First-principles data

With r2SCAN+rVV10, we obtain for MoSSe bilayer on the AbA BcB-to-AbA CaC sliding path, upper layer S-Mo-Se and lower layer Se-Mo-S (bottom to top) (at +2% biaxial strain, sites lettered from the bottom, anions in capitals) (remark: not checked against measurements) an energy per unit length of a shear soliton (FK model) of 0.888 eV/nm, a formation energy of a tensile domain wall within the FK model of 1.445 eV/nm and a width of a tensile stacking boundary according to the Frenkel-Kontorova model of 5.99 nm. With rev-vdW-DF2, we obtain for an S/S-interfaced GaSe-type In₂SSe bilayer, atomic planes Se-In-In-S-S-In-In-Se from the bottom, sliding AbbA BccB to AbbA CaaC (sites lettered from the bottom, anions in capitals) (remark: not checked against measurements; sensitive to the choice of valence shells) an energy per unit length of a shear soliton (FK model) of 0.699 eV/nm, a formation energy of a tensile domain wall within the FK model of 1.161 eV/nm and a width of a tensile stacking boundary according to the Frenkel-Kontorova model of 5.15 nm.